- bare W(110) slab, bis(ethylcyclopentadienyl)ruthenium adsorbed on a full inhibitor layer of acetic acid (bound by AcOH → C2H3O2* + ½ H2; 7.4 per nm²), A = 1.48 nm², P = 10 Pa: transition-state theory on r²SCAN+rVV10 (remark: not checked against measurements; with estimated vibrations) base-10 logarithm of the equilibrium fractional coverage of the intact adsorbate at 250 °C, without reactions -9.4